Simulation summary

Ti2NiMnO6 [R3], substitutional Au impurity at the Ni site, 1-in-4 replacement by DFT-r2SCAN -> substitution energy 3.8 eV
tungsten digermanide (WGe2) [I4/mmm], substitutional Al impurity at the Ge site, 1-in-18 replacement by DFT-PBE -> substitution energy -0.6 eV
Mg2STe [Cm], substitutional Cl impurity at the Te site, 1 in every 8, with +2.4% equibiaxial strain parallel to (11-20) in the ordered crystal's frame by DFT-PBE -> substitution energy 0.0 eV
Mn3O4 [I41/amd], Cu substituting for Mn (site 1 of 2), 1 in 12 by DFT-PBE (remark: not the ground state) -> substitution energy 1.4 eV
W2MoGeSi5 [P1], In substituting for Ge, 1 in 4 by DFT-PBEsol -> substitution energy 1.6 eV
InSc3N4 [P4/mmm], substitutional Si impurity at the In site, 1-in-4 replacement by MACE-MPA-0 (machine-learned potential) -> substitution energy -1.3 eV
Pb2ZrTiO6 [Pmm2], N substituting for O (next to 2 Ti), 1 in 24 by SevenNet-l3i5+D3(BJ) (machine-learned potential) -> substitution energy 4.0 eV
SnCdPSb [R3m], substitutional S impurity at the P site, 1-in-7 replacement by PBE+D3(BJ) (remark: doubtful: it includes the strain energy of another functional's geometry) -> substitution energy -1.0 eV
Li4Zn4As3P [P-43m], Al substituting for Zn, 1 in 8 by DFT-PBEsol -> substitution energy 0.8 eV
SnIn2Ag9 [P2/m], substitutional Cu impurity at the Ag site (site 4 of 4), 1-in-18 replacement by PET-OMAD-S (machine-learned potential) -> substitution energy 0.3 eV
GeSi9 [I-4], substitutional Sb impurity at the Si site (site 1 of 3), 1-in-27 replacement by DFT-r2SCAN -> substitution energy 1.1 eV
Mg4GeSnO8 [P3m1], substitutional Ag impurity at the Mg site (site 2 of 2), 1-in-8 replacement by DFT-PBE -> substitution energy 6.0 eV